Simulation summary

formula, space group, functional, result
KLiPbS₂, No. 12, r²SCAN+rVV10, calculated bandgap in the monolayer limit 2.63 eV; calculated minimum direct band gap of the monolayer 2.63 eV; calculated single-layer band gap including spin-orbit interaction 2.47 eV
SbOF3, P-1, HSE06 hybrid DFT, calculated bandgap in the monolayer limit 5.33 eV
SnSeS, No. 31, HSE06 hybrid DFT, calculated bandgap in the monolayer limit 1.71 eV
SrPb2O2Cl2, C2/m, HSE06 hybrid DFT, calculated bandgap in the monolayer limit 4.10 eV
HgGeBr₄, No. 12, r²SCAN+rVV10, calculated bandgap in the monolayer limit 1.97 eV; calculated minimum direct band gap of the monolayer 2.44 eV; calculated single-layer band gap including spin-orbit interaction 1.97 eV
Bi₄As₂Se₃, No. 164, r²SCAN+rVV10, calculated bandgap in the monolayer limit 0.72 eV; calculated minimum direct band gap of the monolayer 0.96 eV; calculated single-layer band gap including spin-orbit interaction 0.00 eV
CaCo2Mn4O12, P1, HSE06 hybrid DFT, calculated bandgap in the monolayer limit 3.71 eV
lead iodide (PbI₂), No. 164, r²SCAN+rVV10, calculated bandgap in the monolayer limit 2.95 eV; calculated minimum direct band gap of the monolayer 3.29 eV; calculated single-layer band gap including spin-orbit interaction 2.12 eV
Cd(HSO₄)₂, No. 14, HSE06 hybrid DFT, calculated bandgap in the monolayer limit 6.50 eV
ZrSnSeS3, Pmn21, r²SCAN+rVV10, calculated bandgap in the monolayer limit 0.45 eV; calculated minimum direct band gap of the monolayer 1.15 eV; calculated single-layer band gap including spin-orbit interaction 0.40 eV
ZrTiS₆, No. 6, r²SCAN+rVV10, calculated bandgap in the monolayer limit 0.88 eV
Ag(BF₄)₂, No. 12, HSE06 hybrid DFT, calculated bandgap in the monolayer limit 3.02 eV
NbMoTe₄, No. 6, HSE06 hybrid DFT, calculated bandgap in the monolayer limit 0.50 eV
MoTe₄Br, No. 2, HSE06 hybrid DFT, calculated bandgap in the monolayer limit 1.64 eV
YCmCl₆, No. 5, HSE06 hybrid DFT, calculated bandgap in the monolayer limit 6.11 eV
Ag₂HfTe₃, No. 11, HSE06 hybrid DFT, calculated bandgap in the monolayer limit 0.75 eV
C₂H₇GdO₈S, No. 2, HSE06 hybrid DFT, calculated bandgap in the monolayer limit 6.76 eV
ZnMnCl4, P2/m, HSE06 hybrid DFT, calculated bandgap in the monolayer limit 4.89 eV
C4H6CdClN3O3S, P-1, r²SCAN+rVV10, calculated bandgap in the monolayer limit 4.39 eV; calculated minimum direct band gap of the monolayer 4.40 eV
Ba₂RhCu₂, No. 166, r²SCAN+rVV10, calculated bandgap in the monolayer limit 0.00 eV
CdSnBr4, C2/m, HSE06 hybrid DFT, calculated bandgap in the monolayer limit 3.37 eV
Rb₂ZrBr₈, No. 12, r²SCAN+rVV10, calculated bandgap in the monolayer limit 2.38 eV; calculated minimum direct band gap of the monolayer 2.40 eV
C7H7NO6Zn, C2/c, HSE06 hybrid DFT, calculated bandgap in the monolayer limit 5.11 eV
Bi₂ZnF₁₂, No. 2, HSE06 hybrid DFT, calculated bandgap in the monolayer limit 4.59 eV